With SevenNet-0 (machine-learned potential), we obtain for S substituting for As in Rb₃As [P6₃/mmc] (sublattice concentration 1/6) a substitution energy of -1.51 eV. With PET-OMat-S (machine-learned potential), we obtain for Ta substituting for Sc in ScNi₂ [Fd-3m] (sublattice concentration 1/8) a substitution energy of 1.07 eV. Calculations on Ni substituting for Si in LuRu₂Si₂ [I4/mmm] (sublattice concentration 1/10) with GGA-PBE yield a substitution energy of 2.36 eV. With SevenNet-l3i5 (machine-learned potential), we obtain for Cd substituting for Al (site 2 of 2) in ordered In₀.₂₅Al₀.₇₅As [I4/mmm] (sublattice concentration 1/12) a substitution energy of 0.00 eV. With PBE+D3(BJ), we obtain for P substituting for S (next to 3 W) in WNbS₂Se₂ [P3m1] (sublattice concentration 1/8) a substitution energy of 1.76 eV. With MACE-MPA-0 (machine-learned potential), we obtain for Li substituting for Cu in theta-CuGa₂ [P4/mmm] (sublattice concentration 1/8) a substitution energy of -0.34 eV. Calculations on Si substituting for Al in ZnAl [R-3m] (sublattice concentration 1/16) with WC (remark: doubtful: it includes the strain energy of another functional's geometry) yield a substitution energy of 0.52 eV. Calculations on N substituting for O in CdO [P42/mnm] (1 in 16) with PBEsol+D3 (remark: doubtful: it includes the strain energy of another functional's geometry) yield a substitution energy of 4.19 eV. Calculations on P substituting for S in PtS [P4₂/mmc] ((001)-oriented, in-plane biaxial strain of -0.75%, 1 of 16 sites doped) with GGA-PBE (remark: doubtful: it includes the strain energy of another functional's geometry) yield a substitution energy of 0.14 eV. Calculations on Ga substituting for Si (site 2 of 2) in ordered Ge₁.₅Si₁.₅N₄ [C2] (sublattice concentration 1/6) with r2SCAN+D3(BJ) (remark: doubtful: it includes the strain energy of another functional's geometry) yield a substitution energy of 3.02 eV. With LDA, we obtain for As substituting for Se in PbSnSSe [P3m1] (1 in 9) (remark: doubtful: it includes the strain energy of another functional's geometry) a substitution energy of 0.91 eV. Calculations on Ag substituting for Pd in Pd₂Si [Fm-3m] (sublattice concentration 1/16) with GGA-PBEsol yield a substitution energy of 1.57 eV. With LAK, we obtain for Sn substituting for Sb in TiSb₂ [I4/mcm] (sublattice concentration 1/16) (remark: doubtful: it includes the strain energy of another functional's geometry) a substitution energy of 0.30 eV. With MACE-MPA-0+D3(BJ) (machine-learned potential), we obtain for Mg substituting for In (site 2 of 3) in ordered In₀.₆Al₀.₄As [R3m] (sublattice concentration 1/12) a substitution energy of -0.50 eV. With rVV10, we obtain for Bi substituting for Se (site 2 of 2) in ε-InSe (sublattice concentration 1/16) (remark: doubtful: it includes the strain energy of another functional's geometry) a substitution energy of 1.85 eV. With SevenNet-0 (machine-learned potential), we obtain for P substituting for C in HfZrC2 [R-3m] (1 in 14) a substitution energy of -0.01 eV. Calculations on Ge substituting for Sn in K2Sn2O3 [I213] (1 in 8) with LDA (remark: doubtful: it includes the strain energy of another functional's geometry) yield a substitution energy of -0.08 eV. With optB88-vdW, we obtain for Li substituting for Ta (next to 4 Nb and 4 Ta) in Ta3Nb [Fm-3m] (1 in 24) (remark: doubtful: it includes the strain energy of another functional's geometry) a substitution energy of 1.36 eV. With GGA-PBE, we obtain for Sn substituting for Sb in a sheet of ScGe₂SbSe₅ (sublattice concentration 1/4) a substitution energy of -0.16 eV. Calculations on Zn substituting for Li (9-fold site) in hexagonal Li₃P [P6₃/mmc] ((0001)-oriented, in-plane biaxial strain of +2%, 1 of 54 sites doped) with GGA-PBEsol (remark: doubtful) yield a substitution energy of 0.97 eV. Calculations on Ga substituting for Cd (next to 1 F and 3 O) in LiCd₅O₃F₅ [R3m] (sublattice concentration 1/10) with LDA (remark: doubtful: it includes the strain energy of another functional's geometry) yield a substitution energy of -1.52 eV. Calculations on Sn substituting for Al (site 1 of 2) in InAl5N6 [P31m] (1 in 15) with rSCAN (remark: doubtful: it includes the strain energy of another functional's geometry) yield a substitution energy of 5.41 eV. With GGA-PBEsol, we obtain for Mo substituting for Ti in TiAl2 [I41/amd] (1 in 8) a substitution energy of 0.83 eV. With revPBE, we obtain for Pb substituting for Ga in ordered Ga₀.₅Al₀.₅ [Aem2] (sublattice concentration 1/16) (remark: doubtful: it includes the strain energy of another functional's geometry) a substitution energy of 0.58 eV. With r²SCAN, we obtain for W substituting for Nb in Hf₂Ta₃NbN₆ [P-6m2] (sublattice concentration 1/4) (remark: doubtful: it includes the strain energy of another functional's geometry) a substitution energy of 2.31 eV. Calculations on Ge substituting for P in Ga₂NP [P3m1] (sublattice concentration 1/9) with PET-MAD-S 1.6 (machine-learned potential) yield a substitution energy of 2.11 eV. Calculations on Ta substituting for Zr (4-fold site) in Zr₃GeO₈ [I-42m] (sublattice concentration 1/6) with GGA-PBEsol yield a substitution energy of 3.33 eV. Calculations on Ir substituting for Pt in alpha-Pt₂Si (sublattice concentration 1/16) with GGA-PBEsol yield a substitution energy of 0.14 eV. Calculations on S substituting for I in CsBa₂PI₂ [P-6m2] (sublattice concentration 1/8) with PBE+D3 (remark: doubtful: it includes the strain energy of another functional's geometry) yield a substitution energy of 0.95 eV. Calculations on Li substituting for Ag in AgSe [F-43m] (sublattice concentration 1/16) with GGA-PBE yield a substitution energy of -1.31 eV. With r²SCAN, we obtain for Ag substituting for Cu in CoCuSi₄ [R-3m] (sublattice concentration 1/4) a substitution energy of 1.69 eV. With SevenNet-l3i5 (machine-learned potential), we obtain for Te substituting for S (next to 3 Nb) in NbSnS4 [P-3m1] (1 in 16) (remark: doubtful: it includes the strain energy of another functional's geometry) a substitution energy of 0.53 eV.